Simulation summary

| Crystal | Case | Theory | Result |
|---|---|---|---|
| Si (silicon) | F at an interstitial site neighboring O at an interstitial site, Cs geometry, charge q = -1 | r2SCAN | mean distance from O to 2 Si neighbours (for the defect's O, 64-site cell, one k-point) 1.645 Å; bond length F-Si (at the defect, 64-site cell, one k-point) 1.845 Å; net spin moment 0 μB |
| beta-silicon nitride | substitutional Mg on the Si site neighboring substitutional O on the N site, Cs geometry, charge q = -1 | HSE06 at r²SCAN's lattice | mean distance from O to 2 Si neighbours (for the defect's O) 1.684 Å |